Relaxed structures from a DFT study of C on O's site next to Y on Zr's site in HfZrO4 (Pc)

They can include metastable forms and reference structures, such as a clean host or a free molecule. Learned potentials proposed many of the starting structures, and made any amorphous part.

A periodic cell (CHf24O95YZr23, charge -1), relaxed in DD-r2SCAN (20.5% exact exchange):
144
Lattice="-5.2573 -10.0683 5.0593 -5.2122 5.0342 -10.1186 5.2723 -5.0342 -10.1186" pbc="T T T"
Zr -0.115 -1.176 -17.706
O -1.337 -4.857 -16.436
O -1.357 0.186 -16.44
O -0.677 -2.178 -15.892
Hf 0.219 -3.861 -15.175
Hf -2.411 -1.171 -15.166
Hf -2.368 -6.202 -15.136
O -3.81 -5.243 -13.902
O -1.21 -4.754 -13.919
O -3.794 -0.198 -13.896
O -1.177 0.196 -13.933
O 0.786 -2.786 -13.461
O -4.531 -7.916 -13.364
O -1.897 -7.214 -13.381
O -4.534 -2.896 -13.349
O -1.91 -2.138 -13.34
Zr 2.601 -3.867 -12.796
Zr -2.732 -8.872 -12.662
Zr -0.119 -1.184 -12.688
Zr -5.365 -6.229 -12.639
Zr -2.744 -3.871 -12.639
Zr -2.741 1.182 -12.647
Y -0.008 -6.127 -12.497
O -3.994 -10.258 -11.383
O -1.358 -9.859 -11.381
O -4.029 -5.218 -11.364
O 4.026 -4.814 -11.435
O -3.99 -0.174 -11.378
O -1.351 0.215 -11.389
O -1.484 -4.819 -11.264
C 1.437 -4.635 -11.22
O -0.676 -2.13 -10.859
O -3.329 -7.889 -10.842
O -5.933 -7.209 -10.819
O -3.324 -2.828 -10.826
O -5.929 -2.163 -10.823
O -3.297 2.174 -10.816
O 1.95 -3.227 -10.743
O -0.73 -7.198 -10.627
Hf -2.42 -11.213 -10.125
Hf -5.044 -8.901 -10.126
Hf 0.21 -8.867 -10.095
Hf -2.467 -6.232 -10.068
Hf 2.847 -6.099 -10.127
Hf -5.048 -3.853 -10.12
Hf -2.433 -1.145 -10.14
Hf -5.051 1.188 -10.126
Hf -0.033 -3.798 -9.968
O -3.804 -10.214 -8.877
O -1.174 -9.835 -8.861
O -6.427 -4.841 -8.864
O 4.058 -4.828 -8.869
O -3.804 -0.186 -8.869
O -6.42 0.198 -8.857
O -1.197 0.185 -8.871
O -3.841 -5.217 -8.839
O -1.256 -4.897 -8.756
O 1.402 -5.272 -8.739
O -1.873 -2.212 -8.375
O -1.897 -12.113 -8.291
O -4.541 -7.909 -8.298
O -7.156 -7.183 -8.295
O 3.329 -7.19 -8.288
O -4.526 -2.868 -8.306
O -7.147 -2.157 -8.324
O -4.533 2.168 -8.311
O 0.709 -7.946 -8.25
O -1.956 -7.194 -8.205
O 0.713 -2.852 -8.237
Zr -0.119 -11.218 -7.595
Zr -2.752 -8.913 -7.57
Zr 2.504 -8.879 -7.562
Zr -5.381 -6.211 -7.58
Zr -2.776 -3.869 -7.564
Zr 2.455 -3.881 -7.571
Zr -7.978 -3.848 -7.584
Zr -5.377 -1.172 -7.591
Zr -0.146 -1.153 -7.581
Zr -2.764 1.192 -7.596
Zr -0.133 -6.244 -7.547
O -3.968 -10.355 -6.311
O 1.25 -10.259 -6.301
O -1.374 -9.899 -6.305
O -9.179 -5.242 -6.325
O -3.993 -5.238 -6.302
O 1.227 -5.229 -6.258
O -6.608 -4.848 -6.321
O -1.383 -4.848 -6.274
O -3.998 -0.182 -6.343
O -1.377 0.198 -6.34
O -0.726 -12.262 -5.77
O -5.927 -7.221 -5.755
O -8.564 -2.841 -5.775
O -3.315 -2.849 -5.794
O -5.941 -2.19 -5.788
O -0.694 -2.18 -5.787
O -3.296 2.192 -5.786
O -3.32 -7.937 -5.736
O 1.923 -7.897 -5.739
O -0.693 -7.23 -5.724
O 1.926 -2.865 -5.736
Hf 0.223 -13.946 -5.082
Hf -5.052 -8.925 -5.066
Hf -7.656 -6.206 -5.059
Hf -2.434 -6.223 -5.051
Hf -2.423 -1.173 -5.085
Hf -2.412 -11.297 -5.047
Hf 0.193 -8.92 -5.047
Hf -5.044 -3.854 -5.038
Hf 0.176 -3.866 -5.041
O -3.754 -0.146 -3.869
O -1.145 0.172 -3.856
O -3.829 -10.283 -3.808
O -1.232 -9.933 -3.83
O -3.811 -5.278 -3.789
O -9.058 -5.22 -3.811
O -6.431 -4.862 -3.804
O -1.204 -4.855 -3.781
O -4.492 -2.934 -3.301
O -1.895 -2.144 -3.273
O -1.941 -12.246 -3.242
O -4.566 -7.938 -3.232
O -7.158 -7.186 -3.234
O -1.922 -7.214 -3.239
O 0.705 -2.883 -3.238
Zr -2.78 -8.902 -2.544
Zr -5.378 -6.205 -2.522
Zr -0.152 -6.216 -2.521
Zr -2.79 -3.826 -2.546
Zr -0.119 -1.169 -2.532
O -4.012 -10.254 -1.26
O -1.41 -9.874 -1.269
O -4.003 -5.176 -1.248
O -1.399 -4.824 -1.246
O -3.411 -2.687 -0.792
O -3.33 -7.867 -0.731
O -5.942 -7.189 -0.694
O -0.718 -2.168 -0.721
Hf -2.448 -11.239 0.001
Hf -5.041 -8.875 -0.016
Hf -2.444 -6.183 -0.004
O -3.815 -10.238 1.254
O -3.817 -5.21 1.264
O -4.56 -7.901 1.809

A periodic cell (CHf24O95YZr23, charge +2, net moment 1 μB), relaxed in r2SCAN:
144
Lattice="-5.2808 -10.1022 5.078 -5.2348 5.0511 -10.1561 5.2962 -5.0511 -10.1561" pbc="T T T"
Zr -0.102 -1.185 -17.772
O -1.356 -4.823 -16.49
O -1.372 0.179 -16.519
O -0.663 -2.167 -15.937
Hf -2.416 -6.209 -15.213
Hf 0.242 -3.791 -15.159
Hf -2.418 -1.162 -15.249
O -3.798 -5.233 -13.996
O -1.153 -4.868 -13.978
O -3.802 -0.175 -13.978
O -1.188 0.206 -13.988
O -4.55 -7.953 -13.402
O -1.898 -7.212 -13.426
O -4.535 -2.901 -13.386
O -1.882 -2.164 -13.445
O 0.722 -2.893 -13.349
Zr -2.705 -3.875 -12.755
Zr -2.739 -8.925 -12.695
Zr -5.394 -6.285 -12.692
Zr -0.104 -6.223 -12.681
Zr 2.534 -3.856 -12.663
Zr -0.117 -1.144 -12.698
Zr -2.741 1.221 -12.722
O -3.952 -5.288 -11.499
O -3.981 -10.305 -11.43
O -1.341 -9.9 -11.412
O 1.253 -5.239 -11.406
O 3.874 -4.876 -11.402
O -1.371 -4.844 -11.421
O -3.987 -0.165 -11.426
O -1.356 0.227 -11.431
O -3.31 -7.913 -10.888
O -5.965 -7.264 -10.872
O -0.688 -7.231 -10.859
O -3.299 -2.825 -10.917
O -5.942 -2.153 -10.926
O -0.691 -2.155 -10.852
O -3.35 2.215 -10.9
O 1.947 -2.869 -10.832
Hf -4.955 -3.863 -10.394
Hf -2.395 -11.274 -10.165
Hf -5.038 -8.958 -10.183
Hf 0.2 -8.93 -10.169
Hf -2.431 -6.224 -10.164
Hf 2.815 -6.236 -10.164
Hf 0.187 -3.864 -10.167
Hf -2.413 -1.129 -10.179
Hf -5.054 1.182 -10.165
O -3.861 -5.102 -8.969
O -3.813 -10.389 -8.903
O -1.181 -9.901 -8.88
O 1.422 -5.264 -8.901
O -1.193 -4.861 -8.894
O 4.054 -4.876 -8.89
O -3.827 -0.202 -8.868
O -6.473 0.164 -8.894
O -1.2 0.19 -8.881
C -6.151 -3.377 -8.536
O -4.496 -8.086 -8.418
O -7.184 -7.135 -8.394
O -7.037 -2.309 -8.435
O -2.019 -2.166 -8.354
O -1.895 -12.279 -8.337
O 0.695 -7.956 -8.344
O -1.958 -7.187 -8.33
O 3.34 -7.227 -8.344
O -4.869 -2.895 -8.301
O 0.673 -2.893 -8.336
O -4.558 2.145 -8.335
Zr 2.475 -3.912 -7.655
Zr -0.143 -11.274 -7.601
Zr -2.772 -8.953 -7.644
Zr 2.463 -8.9 -7.62
Zr -0.15 -6.25 -7.629
Zr -2.724 -3.893 -7.587
Zr -0.155 -1.191 -7.606
Zr -2.742 1.21 -7.586
Y -5.268 -6.363 -7.473
Zr -5.359 -0.948 -7.504
Zr -8.146 -3.91 -7.433
O -1.378 -4.858 -6.352
O -3.996 -10.293 -6.33
O 1.247 -10.292 -6.344
O -1.386 -9.903 -6.299
O 1.232 -5.258 -6.349
O -9.339 -5.24 -6.302
O -3.942 -5.118 -6.279
O -6.69 -4.899 -6.299
O -4.014 -0.096 -6.285
O -1.386 0.195 -6.32
O -3.42 -7.832 -5.88
O -3.389 -2.744 -5.869
O -6.017 -2.179 -5.852
O -0.72 -12.295 -5.779
O 1.917 -7.915 -5.781
O -0.717 -7.238 -5.777
O 1.897 -2.899 -5.842
O -0.722 -2.211 -5.812
O -3.32 2.208 -5.755
O -8.65 -2.844 -5.733
O -6.017 -7.286 -5.585
Hf -2.45 -11.277 -5.061
Hf 0.177 -8.935 -5.068
Hf -2.449 -6.227 -5.076
Hf 0.17 -3.902 -5.099
Hf -5.089 -3.841 -5.076
Hf -2.423 -1.154 -5.058
Hf 0.13 -13.982 -5.04
Hf -5.054 -8.955 -5.042
Hf -7.715 -6.242 -5.029
O -3.826 -10.296 -3.789
O -9.118 -5.24 -3.803
O -3.842 -5.236 -3.802
O -1.208 -4.851 -3.83
O -6.463 -4.841 -3.801
O -3.794 -0.167 -3.791
O -1.123 0.178 -3.793
O -1.197 -9.917 -3.75
O -1.939 -7.221 -3.271
O -4.554 -2.855 -3.293
O 0.724 -2.851 -3.324
O -1.921 -2.169 -3.272
O -1.951 -12.286 -3.245
O -4.544 -7.956 -3.227
O -7.231 -7.174 -3.169
Zr -0.136 -6.22 -2.567
Zr -2.79 -3.858 -2.559
Zr -2.773 -8.917 -2.499
Zr -5.404 -6.233 -2.549
Zr -0.152 -1.21 -2.522
O -4.015 -5.24 -1.271
O -1.389 -4.83 -1.286
O -4.049 -10.306 -1.245
O -1.389 -9.929 -1.115
O -3.323 -7.896 -0.708
O -5.945 -7.238 -0.697
O -3.367 -2.866 -0.728
O -0.736 -2.203 -0.721
Hf -2.463 -6.167 -0.094
Hf -2.523 -11.401 -0.048
Hf -5.05 -8.907 0.026
O -3.711 -10.24 1.277
O -3.818 -5.274 1.257
O -4.545 -7.903 1.843

A periodic cell (CHf24O95YZr23, charge +1), relaxed in r2SCAN:
144
Lattice="-5.2808 -10.1022 5.078 -5.2348 5.0511 -10.1561 5.2962 -5.0511 -10.1561" pbc="T T T"
Zr -0.053 -1.145 -17.83
O -1.422 -4.919 -16.531
O -1.349 0.084 -16.513
O -3.233 -2.864 -15.954
O -0.377 -2.226 -15.845
Hf 0.144 -4.263 -15.306
Hf -2.456 -6.275 -15.222
Hf -2.411 -1.163 -15.18
C 0.805 -2.298 -14.945
O -3.791 -5.234 -13.971
O -3.779 -0.209 -13.97
O -1.181 0.239 -14.005
O -1.156 -4.928 -13.925
O -4.528 -7.917 -13.462
O -1.849 -2.251 -13.481
O -1.9 -7.245 -13.419
O -4.531 -2.874 -13.433
Zr -2.751 -8.923 -12.676
Zr -5.397 -6.237 -12.703
Zr -2.759 -3.856 -12.685
Y 0.035 -1.217 -12.71
Zr -2.696 1.173 -12.69
Zr -0.126 -6.287 -12.618
Zr 2.64 -3.96 -12.641
O -4.015 -10.255 -11.421
O -1.379 -9.874 -11.391
O -4.031 -5.234 -11.421
O 1.288 -5.237 -11.406
O -1.379 -4.864 -11.402
O 3.906 -4.897 -11.393
O -3.992 -0.184 -11.432
O -1.351 0.204 -11.396
O 1.814 -2.767 -11.096
O -3.332 -7.856 -10.909
O -5.985 -7.262 -10.909
O -3.348 -2.847 -10.891
O -5.96 -2.183 -10.856
O -3.32 2.194 -10.859
O -0.683 -7.234 -10.836
O -0.731 -2.238 -10.788
Hf -5.068 -3.883 -10.171
Hf -2.404 -1.183 -10.179
Hf -5.046 1.16 -10.163
Hf -2.495 -11.2 -10.069
Hf 0.195 -8.954 -10.148
Hf -5.045 -8.885 -10.116
Hf 2.842 -6.268 -10.117
Hf -2.449 -6.203 -10.15
Hf 0.199 -3.881 -10.136
O -3.684 -9.997 -8.86
O -1.137 -9.938 -8.865
O -3.807 -5.204 -8.897
O 1.476 -5.236 -8.876
O 4.094 -4.855 -8.902
O -6.459 -4.849 -8.902
O -1.174 -4.834 -8.875
O -3.823 -0.201 -8.922
O -6.455 0.185 -8.905
O -1.195 0.199 -8.879
O -1.9 -7.169 -8.35
O 0.741 -2.877 -8.354
O -2.046 -12.277 -8.314
O 0.721 -7.927 -8.341
O -4.555 -7.825 -8.336
O -7.2 -7.19 -8.328
O 3.385 -7.222 -8.288
O -4.556 -2.901 -8.339
O -7.206 -2.183 -8.35
O -1.935 -2.141 -8.295
O -4.538 2.138 -8.306
Zr -5.428 -1.236 -7.68
Zr -2.76 1.129 -7.669
Zr -0.143 -11.294 -7.607
Zr 2.473 -8.928 -7.64
Zr -5.406 -6.189 -7.605
Zr -0.12 -6.214 -7.613
Zr -8.05 -3.892 -7.637
Zr -2.756 -3.86 -7.602
Zr 2.527 -3.877 -7.588
Zr -0.124 -1.185 -7.622
Zr -2.714 -8.813 -7.525
O -3.963 -0.32 -6.404
O 1.22 -10.299 -6.339
O -3.946 -10.191 -6.268
O -1.363 -9.916 -6.319
O -9.286 -5.242 -6.334
O -4.023 -5.216 -6.331
O 1.245 -5.24 -6.324
O -1.372 -4.852 -6.328
O -6.669 -4.822 -6.325
O -1.405 0.208 -6.32
O -0.773 -12.346 -5.829
O -0.706 -7.255 -5.812
O -5.975 -7.217 -5.78
O -8.623 -2.859 -5.817
O 1.935 -2.869 -5.787
O -5.947 -2.157 -5.763
O -0.688 -2.185 -5.774
O -3.354 -7.838 -5.739
O -3.311 -2.893 -5.734
O -3.434 2.164 -5.671
Hf 0.195 -13.972 -5.081
Hf -2.466 -11.253 -5.1
Hf -5.08 -8.907 -5.069
Hf 0.203 -8.922 -5.078
Hf -7.697 -6.23 -5.081
Hf -2.436 -6.185 -5.054
Hf -5.079 -3.876 -5.061
Hf 0.204 -3.886 -5.076
Hf -2.401 -1.211 -5.074
O -3.839 -10.294 -3.788
O -1.199 -9.914 -3.824
O -9.099 -5.247 -3.814
O -3.83 -5.233 -3.8
O -6.463 -4.878 -3.797
O -1.18 -4.855 -3.801
O -3.827 -0.111 -3.793
O -1.165 0.162 -3.798
O -1.942 -12.291 -3.307
O 0.709 -2.911 -3.256
O -4.587 -7.938 -3.227
O -7.224 -7.236 -3.249
O -1.933 -7.209 -3.247
O -4.56 -2.876 -3.244
O -1.936 -2.156 -3.23
Zr -2.792 -8.913 -2.535
Zr -5.449 -6.25 -2.501
Zr -0.144 -6.236 -2.524
Zr -2.779 -3.879 -2.531
Zr -0.106 -1.229 -2.53
O -4.049 -10.293 -1.25
O -1.417 -9.914 -1.265
O -4.041 -5.246 -1.256
O -1.401 -4.858 -1.26
O -3.372 -7.909 -0.704
O -6.05 -7.24 -0.69
O -3.349 -2.875 -0.691
O -0.706 -2.192 -0.677
Hf -2.467 -11.274 -0.001
Hf -5.11 -8.913 -0.014
Hf -2.469 -6.222 -0.015
O -3.852 -10.301 1.263
O -3.847 -5.255 1.262
O -4.625 -7.949 1.819

A periodic cell (CHf24O95YZr23, charge -1), relaxed in r2SCAN:
144
Lattice="-5.2808 -10.1022 5.078 -5.2348 5.0511 -10.1561 5.2962 -5.0511 -10.1561" pbc="T T T"
Zr -0.114 -1.18 -17.775
O -1.346 -4.873 -16.493
O -1.365 0.187 -16.498
O -0.679 -2.189 -15.95
Hf -2.376 -6.223 -15.194
Hf 0.221 -3.875 -15.232
Hf -2.419 -1.174 -15.225
O -3.822 -5.264 -13.954
O -1.209 -4.768 -13.969
O -1.177 0.2 -13.985
O -3.806 -0.202 -13.948
O 0.785 -2.8 -13.51
O -4.553 -7.944 -13.415
O -1.906 -7.234 -13.43
O -4.557 -2.909 -13.399
O -1.921 -2.143 -13.391
Zr 2.616 -3.881 -12.845
Zr -2.741 -8.902 -12.711
Zr -5.387 -6.25 -12.688
Zr -2.754 -3.884 -12.69
Zr -0.117 -1.187 -12.738
Zr -2.751 1.185 -12.697
Y -0.007 -6.147 -12.543
O 4.043 -4.829 -11.475
O -4.014 -10.293 -11.422
O -1.366 -9.89 -11.419
O -4.048 -5.236 -11.403
O -4.011 -0.175 -11.417
O -1.359 0.216 -11.428
O -1.49 -4.836 -11.303
C 1.443 -4.651 -11.259
O -3.343 -7.912 -10.881
O -5.959 -7.235 -10.857
O -3.339 -2.835 -10.864
O -5.955 -2.173 -10.861
O -0.681 -2.14 -10.899
O -3.312 2.184 -10.854
O 1.957 -3.229 -10.778
O -0.733 -7.224 -10.666
Hf -2.429 -11.252 -10.165
Hf -5.064 -8.931 -10.166
Hf 2.864 -6.119 -10.168
Hf -5.068 -3.865 -10.16
Hf -2.443 -1.148 -10.18
Hf -5.072 1.193 -10.166
Hf 0.213 -8.898 -10.134
Hf -2.476 -6.254 -10.107
Hf -0.034 -3.808 -10.006
O -3.816 -10.251 -8.911
O -1.174 -9.866 -8.894
O -3.853 -5.237 -8.872
O -6.45 -4.855 -8.897
O 4.081 -4.843 -8.903
O -3.817 -0.19 -8.901
O -6.444 0.202 -8.889
O -1.199 0.189 -8.905
O 1.414 -5.295 -8.773
O -1.256 -4.912 -8.788
O -7.183 -2.161 -8.355
O -1.887 -2.215 -8.405
O -1.91 -12.151 -8.323
O 0.71 -7.974 -8.281
O -4.565 -7.938 -8.329
O -7.191 -7.205 -8.326
O 3.34 -7.212 -8.32
O -4.55 -2.88 -8.337
O 0.71 -2.865 -8.265
O -4.557 2.174 -8.343
O -1.967 -7.217 -8.237
Zr -0.118 -11.256 -7.626
Zr -2.763 -8.944 -7.6
Zr 2.517 -8.909 -7.593
Zr -0.132 -6.265 -7.577
Zr -5.403 -6.232 -7.61
Zr -8.011 -3.862 -7.615
Zr -2.788 -3.881 -7.594
Zr 2.467 -3.895 -7.602
Zr -5.4 -1.176 -7.622
Zr -0.146 -1.155 -7.611
Zr -2.775 1.196 -7.628
O -4.02 -0.182 -6.362
O -1.386 0.2 -6.361
O -3.989 -10.391 -6.332
O 1.252 -10.295 -6.321
O -1.383 -9.932 -6.325
O -9.221 -5.261 -6.346
O -4.014 -5.256 -6.322
O 1.23 -5.247 -6.279
O -6.64 -4.864 -6.341
O -1.392 -4.863 -6.294
O -0.729 -12.307 -5.789
O -3.335 -7.961 -5.755
O 1.931 -7.921 -5.758
O -5.953 -7.248 -5.774
O -3.329 -2.856 -5.813
O 1.934 -2.872 -5.755
O -8.602 -2.848 -5.793
O -5.967 -2.2 -5.806
O -0.697 -2.19 -5.806
O -3.312 2.202 -5.806
O -0.696 -7.257 -5.744
Hf 0.228 -13.994 -5.103
Hf -2.419 -11.337 -5.068
Hf -5.072 -8.956 -5.088
Hf 0.195 -8.951 -5.068
Hf -7.688 -6.227 -5.08
Hf -2.443 -6.245 -5.073
Hf -5.064 -3.866 -5.058
Hf 0.178 -3.878 -5.062
Hf -2.432 -1.177 -5.107
O -3.768 -0.151 -3.881
O -1.145 0.174 -3.871
O -3.842 -10.321 -3.821
O -1.233 -9.966 -3.845
O -3.822 -5.299 -3.803
O -9.093 -5.24 -3.825
O -6.454 -4.876 -3.818
O -1.205 -4.869 -3.794
O -1.953 -12.285 -3.253
O -1.933 -7.237 -3.252
O -4.517 -2.946 -3.312
O 0.704 -2.896 -3.25
O -1.908 -2.148 -3.285
O -4.59 -7.967 -3.245
O -7.194 -7.207 -3.246
Zr -2.792 -8.933 -2.556
Zr -2.802 -3.839 -2.559
Zr -5.401 -6.226 -2.533
Zr -0.152 -6.238 -2.533
Zr -0.117 -1.172 -2.546
O -4.033 -10.289 -1.26
O -1.419 -9.905 -1.271
O -4.023 -5.193 -1.25
O -1.409 -4.839 -1.247
O -3.426 -2.69 -0.793
O -3.345 -7.89 -0.732
O -5.969 -7.216 -0.695
O -0.721 -2.178 -0.723
Hf -2.457 -11.277 -0.002
Hf -5.061 -8.903 -0.018
Hf -2.453 -6.203 -0.007
O -3.827 -10.275 1.259
O -3.83 -5.23 1.269
O -4.583 -7.93 1.816
